| compound | space group | case | theory | remark | result |
|---|---|---|---|---|---|
| amorphous In-Ga-Zn oxide (In:Ga:Zn = 1:3:2) | - | 24 Zn atoms, defect-free, quenched sample 5 | r2SCAN | not checked against measurements; a learned potential made the glass | Zn 1s XPS binding energy shift from the all-Zn average (initial-state approximation, mean of the 21 sites coordinated to 4 O) 0.00 eV; Zn 1s XPS binding energy shift from the all-Zn average (initial-state approximation, mean of the 3 sites coordinated to 5 O) 0.03 eV |
| H-transfer step from adsorbed CH3CH(CH2)OH to the Rh(111) surface, CH3CH(CH2)OH* → CH3C(CH2)OH* + H* | - | - | rev-vdW-DF2 | - | d(C–H) at the transition state for the bond being cleaved 1.44 Å; imaginary frequency of the transition state (magnitude, rigid slab) 620 cm^-1; total net Bader charge of the adsorbed species in the TS geometry -0.05 e; E_ZPE(TS) − E_ZPE(IS) -0.23 eV |
| first-order saddle point on the gas-phase ligand-exchange pathway from WOCl4 + Zn(C2H5)2 to WO(C2H5)Cl3 + Zn(C2H5)Cl | - | singlet path | ωB97X-V | - | Zn···Cl separation in the nascent bond 2.45 Å; Mayer bond order (MBO) of the Zn–Cl bond being formed 0.38 |
| H_ad–Ta_Mo complex, free-standing 2H-phase MoS2 single layer | - | - | dielectric-dependent range-separated hybrid r2SCAN | the same atoms are lower as another defect; such values missed their lab check | trap level E_t − E_v (1+/0) 0.10 eV; donor ionization energy (1+/0) 2.65 eV; charge-state transition energy E(+1/0) on the absolute vacuum scale -6.56 eV; acceptor ionization energy (0/1-) 2.47 eV; trap depth E_c − E_t (0/1-) 0.28 eV; charge-state transition energy E(0/-1) on the absolute vacuum scale -4.19 eV |
| cubic Au | Fm-3m, No. 225 | freestanding 0.24 nm (111) film, 1 atomic layer | r2SCAN | - | DOS at E_F 0.238 states/(eV atom) |
| the (101) surface of non-polar orthorhombic (Pbcn) Hf0.5Zr0.5O2 | - | with water at a chemical potential of -1.0 eV from a free molecule's energy at 0 K, lowest termination found | r2SCAN+rVV10 | not checked against measurements | surface energy 1.79 J/m²; water coverage 0 H2O per nm² |
| cubic BAs | - | Na interstitial defect, charge +1, no free-carrier scattering, 1e20 defects/cm³ | HSE06 (partly with r2SCAN force constants) + T-matrix and Boltzmann transport | the same calculation in r2SCAN missed its lab check on dopants that give free carriers | ⟨τ_ph-def⁻¹⟩ at 1.5 THz 0.13 ns⁻¹; ⟨τ_ph-def⁻¹⟩ at 2 THz 0.44 ns⁻¹; ⟨τ_ph-def⁻¹⟩ at 3 THz 2.9 ns⁻¹; ⟨τ_ph-def⁻¹⟩ at 4 THz 15 ns⁻¹; ⟨τ_ph-def⁻¹⟩ at 6 THz 83 ns⁻¹; ⟨τ_ph-def⁻¹⟩ at 8 THz 91 ns⁻¹ |
| gas-phase reaction VF4 → VF3 + F | - | - | CCSD(T)//PBE0-D3(BJ) | the program warned about an electronic state | BDE_298 471.9 kJ/mol |
| hexagonal MoP | P-6m2, No. 187 | cobalt impurity atoms dissolved, rich limits set by the pure elements or spontaneous vacancies, ignoring other compounds | PBEsol on r2SCAN geometries | the same calculation in r2SCAN missed its lab check; this route is in doubt | equilibrium activation energy for diffusion by the P vacancy mechanism, relative to its most stable site (Mo-rich limit) 3.67 eV; activation energy for P-vacancy-mediated diffusion at equilibrium under P-rich conditions, referenced to the most stable site 8.25 eV |
| gas-phase dissociative electron attachment e⁻ + iPrCp → C8H10 (SMILES CC(C)C1=CC=C[C]1) + H⁻ | - | parent molecule: isopropylcyclopentadienyl radical | PBE0-D3(BJ)//ωB97X-D3(BJ) | not checked against measurements | thermodynamic threshold energy at 0 K 4.15 eV |
| perovskite polymorph of LaInO3 | - | stress-free, space group Pnma, pseudocubic axes a ≤ b ≤ c, single domain at 0 K and fixed strain | LDA | - | smallest eigenvalue of the static dielectric tensor 21.6; intermediate principal static relative permittivity 23.8; maximum principal static relative permittivity 28.6 |
| post-reaction complex of the gas-phase protolysis ZrF4 + HCl → ZrClF3 + HF | - | singlet | PW6B95-D3(BJ)//ωB97X-D3(BJ) | not checked against measurements | enthalpy at 298 K with respect to the infinitely separated reactants -10.6 kJ/mol |
| gaseous Si(NHSiMe3) | - | name: (trimethylsilylamido)silicon | binary-encounter-Bethe (BEB) theory on Hartree-Fock orbitals with an ωB97M-V threshold | not checked against measurements | peak electron-impact total ionization cross section (TICS) 17.8 Å²; energy of the electron-impact ionisation cross-section maximum 66 eV |
| AlN(10-10), with one NH2 on each top Al and one H on each top N, after replacing 1.1 NH2 per nm² by Cl | - | 0.93 nm² cell | r2SCAN+rVV10 | - | number of broken back bonds per cell 0.0 |
| Br atom loss from gas-phase SiBr4⁻ to give SiBr3⁻ | - | - | ωB97M-V//ωB97X-D3(BJ) | not checked against measurements | fragmentation energy at 0 K 1.74 eV |
| a-SiO2 (4.1 OH/nm²) | - | band of the bend of CH bonded to two C (mixed with the C-C stretch of CH bonded to two C; the 2nd highest in wavenumber of 6 such; one mode per cell) at the reacting site after the step O-H* + SiPh(OMe)3 → O-SiPh(OMe)2* + MeOH, 1.5 nm² cell | PBEsol | such values missed their lab check in r2SCAN+rVV10; one small patch, and a learned potential made the glass; the product may have lower forms | harmonic vibrational frequency 1415 cm^-1 |
| Sn-doped β-Ga2O3 (C2/m, 2.5% of Ga sites substituted, 9.5×10²⁰ cm⁻³) | - | periodic array of neutral dopants, site beside 6 O, at the undoped r2SCAN lattice, no spin-orbit coupling | r2SCAN | the same calculation in HSE06 missed its lab check | shift of the absorption onset to higher energy on filling the rigid bands of the undoped host with as many electrons 1.048 eV; electron effective mass from the plasma frequency (undoped host, rigid bands, same n) 0.426 m0; unscreened intraband plasma energy ħω_p of the dopant-free host with the Fermi level rigidly shifted to the same electron density 1.76 eV |
| F in place of one Si atom in the top plane of the Ni/Si-terminated NiSi(010) surface | - | axes b < a < c, F relaxes off the site | RPBE on rescaled rev-vdW-DF2 geometries | the same calculation in rev-vdW-DF2 missed its lab check on pure metals; metastable, as the impurity lies lower away from the site | incorporation energy of F in place of Si (F supplied by gaseous HF minus ½ H2, displaced atom going to crystalline Si) 0.37 eV; energy of segregation from the corresponding site 5.0 Å deep to this site (negative if favorable) -2.58 eV |
| Ti(CH3NCH2) on Al-terminated Al3Ti(110) | - | - | rev-vdW-DF2 | - | internal Ti-N bond length of the adsorbate 2.09 Å; internal C-N bond length of the adsorbate 1.46 Å |
| Si(CH3)4 + SiH2Cl2 → SiCl(CH3)3 + SiH2ClCH3 (gas-phase ligand exchange) | - | - | PBE0-D3(BJ)//ωB97X-D3(BJ) | not checked against measurements | ΔH_rxn at 298 K -27.2 kJ/mol |
| gas-phase electron-impact dissociative ionization e + SiF(OH) → SiF⁺ + OH + 2e | - | - | ωB97M-V//ωB97X-D3(BJ) | not checked against measurements | thermodynamic threshold energy at 0 K 12.72 eV |
| HfF4 adsorbed on β-Si3N4(0001) with 6.0 F and 6.0 NH per nm² | - | coverage 0.67 per nm², intact | rev-vdW-DF2//r2SCAN+rVV10 | not checked against measurements | E_ad (negative values indicate attraction to the surface) -0.56 eV |
| reaction AlH(CH3)2Cl* + Ir(CO)3* → Al(CH3)2Cl* + IrH(CO)3* on the Al/Ir-terminated IrAl(110) surface | - | - | harmonic transition-state theory on RPBE//rev-vdW-DF2 | - | log10 of the reverse reaction rate per site in s⁻¹ at unit coverages and 300 °C 6.0 |
| antipolar orthorhombic HfO2 (Pbca) with 3.12% of the cations replaced by Y and 1.56% of the anions by F | - | stress-free, one quasi-random Hf31YO63F cell | PBEsol | not checked against measurements | minimum pseudocubic lattice parameter 5.001 Å; intermediate axis length of the pseudocubic unit cell 5.059 Å; pseudocubic long-axis length 5.225 Å |